DFT (PBEsol) gives CaScMn₂Ge₂ (space group P3̄m1) (magnetic ordering: 120° spiral) a density of states within about 0.4 eV of the Fermi level of 0.835 states/eV per atom, a largest spin moment on one atom of 3.020 μB and an energy relative to the parallel start of 32.75 meV per Mn atom.
DFT (PBEsol) predicts that Co₃Pd₂Si₅ (space group P4/mmm) has an elastic constant C33 of 251.2 GPa, an elastic constant C44 of 39.27 GPa, a Poisson's ratio (Hill average) of 0.415, a longitudinal speed of sound in a polycrystal of 5.901 km/s, a transverse speed of sound in a polycrystal of 2.251 km/s and an elastic Debye temperature of 334.5 K.
PBEsol+DMFT predicts that VAu4 (space group C2/m) has a largest lasting moment of a d shell in the paramagnet of 2.627 μB and a largest instantaneous moment of a d shell of 3.003 μB.
DFT (r2SCAN) gives ordered Cd₂Mg₀.₅Hg₀.₅BeTe₄ (space group Imm2) (+2.4% shear, axes [001] and [010]) a mean electron mass of 0.13 m_e.
DFT (PBEsol) gives Rh₅Al₃ (space group Cmmm) (under biaxial strain of +0.5% in the (001) plane) a calculated band gap of 0.00 eV.
hybrid DFT (HSE06) gives Zr2HfTaC2N2 (space group C2/m) an energy of formation of -1.35 eV/atom.
vdW-DF-cx predicts that MoAg4 (space group I4/mmm) (remark: doubtful: it includes the strain energy of another functional's geometry) has an energy of formation of 0.24 eV/atom.
LAK gives LuSb2O4Cl (space group P4/mmm) a calculated smallest direct gap of 2.123 eV.
DFT (PBEsol) predicts that Sr3Sc2O7 (space group I4/mmm) has a density of states within about 0.4 eV of the Fermi level of 0.894 states/eV per atom.
r2SCAN+D3(BJ) gives MoSnS₄ (space group Pmmn) an energy of formation of -0.46 eV/atom.
PBEsol+DMFT predicts that Zr₄Ir₂Co (space group R3̄m) has a largest lasting moment of a d shell in the paramagnet of 0.680 μB, a largest instantaneous moment of a d shell of 1.556 μB and a mass enhancement of the quasiparticles of 1.516.
OFR2 predicts that Sc₂SbS (space group Pmmn) has a density of states within about 0.2 eV of the Fermi level of 0.491 states/eV per atom.
hybrid DFT (HSE06) predicts that Cd₃Ga₃Si₂SbO₁₄ (space group P321) has a calculated smallest direct gap of 4.057 eV and a median energy of the optical transitions of 11.81 eV.
PBEsol+DMFT gives MnPt₇ (space group I4/mmm) (+0.75% [001] uniaxial strain) a calculated band gap of 0.00 eV.
DFT (r2SCAN) predicts that Ga₅N₂P₂As (space group Imm2) (-1% [010] uniaxial strain) has a volume of 16.6 Å³/atom.
hybrid DFT (HSE06) gives HgZrF₆ (space group P3̄1c) a calculated smallest direct gap of 5.861 eV.
hybrid DFT (HSE06) predicts that TaSiSe2 (space group P63/mmc) has an energy of formation of -0.33 eV/atom.
hybrid DFT (HSE06) predicts that MoMnGaC (space group P3̄m1) has a net moment of 0.78 μB/atom.
DFT-LDA predicts that ordered MoOI₀.₅Cl₃.₅ (space group P1) (pressurized to 1 GPa) (remark: doubtful) has a hole mass (harmonic mean over directions) of 2.641 m_e.
PBEsol+DMFT gives LaLuCu₂O₅ (space group Cm) (+1.2% [010] uniaxial strain) a largest lasting moment of a d shell in the paramagnet of 0.382 μB, a largest instantaneous moment of a d shell of 0.909 μB and a mass enhancement of the quasiparticles of 1.839.
r2SCANh predicts that La₃NOS₂ (space group C2/m) has a calculated smallest direct gap of 2.912 eV.
MACE-MPA-0 (machine-learned potential) gives Ba₂SnTiO₆ (space group Fm3̄m) a volume of 13.8 Å³/atom.
DFT (PBEsol) predicts that Ba4SnGe3O12 (space group P1) (-2% biaxial strain in the (001) plane) (remark: doubtful: two programs disagree under PBEsol) has an energy relative to the unstrained cell of 5.077 meV/atom.
PET-OMat-S (machine-learned potential) predicts that Pd₂AuIn (space group P4/mmm) (remark: without LO-TO splitting) has a top optical phonon of 170 cm-1.